Within HISS, the H interstitial near the amorphous Al₂O₃/bixbyite In₂O₃(001) interface (amorphous Al₂O₃ layer, 4.9 Å away from interface 2, bonded to 1 oxygen when the charge is +1 and to 2 aluminum when it is -1) (remark: one site in one model; shallow levels aren't counted) is found to have a stable charge across the gap of bixbyite In2O3 of 1 e.